Computed values

With DD-PBE0, we obtain for N substituting for O (site 2 of 3) in NaLi2AsO4 in Pmn21 (1 in 16) a calculated maximum bandgap in the neighbourhood of the Fermi energy of 5.298 eV, a calculated electronic gap between occupied and empty levels of 5.298 eV, a net spin magnetization integrated over the cell of 1 Bohr magnetons and a max. atomic spin moment ms of 0.586 Bohr magnetons.

With M11, we obtain for Pb₆S₂SeTe₃ in C2, No. 5 a calculated maximum bandgap in the neighbourhood of the Fermi energy of 5.652 eV and a calculated electronic gap between occupied and empty levels of 5.652 eV.

With HISS, we obtain for BaPd₂Au (112̄0) in R3̄m, No. 166 (thickness t = 9.2 Å) a DOS within ~0.2 eV of EF of 0.264 states/eV per atom.

Calculations on a Na dopant on a Nb site in L12 NbRh₃ (25% Na-doped) with HSE06 yield a DOS within ~0.4 eV of EF of 0.568 states/eV per atom.

Calculations on the (100) face of sodium chromate (Na₂CrO₄) in I4̄2m, No. 121 (thickness t = 11.0 Å) with r²SCAN yield a valence band maximum below the vacuum level of 6.82 eV.

Calculations on the (100) surface of LaAgOSe in P4/nmm (6.1 Å film) with HSE06 yield a specific surface energy of 0.86 J m-2.

Calculations on ZrSnS₃Se in P1, No. 1 with r2SCAN-L yield a DOS within ~0.4 eV of EF of 0.139 states/eV per atom.

Calculations on a Ge dopant on a Nb site in rhombohedral lithium niobate in R3c, No. 161 (1 of 8 replaced) with PET-OMat-S (machine-learned potential) yield a ΔE_sub of 5.35 eV.

With HSE06, we obtain for Rb substituting for Cs in Cs2NaFeBr6 in I4/mmm (1 in 6) (remark: not the ground state) a calculated maximum bandgap in the neighbourhood of the Fermi energy of 2.171 eV, a calculated electronic gap between occupied and empty levels of 2.171 eV, a net spin magnetization integrated over the cell of 15 Bohr magnetons and a max. atomic spin moment ms of 4.036 Bohr magnetons.

Calculations on the (100) surface of Mn3Co4Ga in I4/mmm (6.0 Å film) with r²SCAN yield a DOS within ~0.2 eV of EF of 0.574 states/eV per atom, a spin polarisation of the electronic states near the Fermi level of -15.07 % and a max. atomic spin moment ms of 3.615 Bohr magnetons.

With LDA, we obtain for a neutral Cr vacancy (site 1 of 3) in Ta₃VCr₇Al in P3m1, No. 156 (supercell size: 36 atoms) a DOS within ~0.4 eV of EF of 0.907 states/eV per atom.

With r²SCAN, we obtain for PrTlTe₂ (112̄0) in R3̄m, No. 166 (thickness t = 4.5 Å) a max. atomic spin moment ms of 1.950 Bohr magnetons.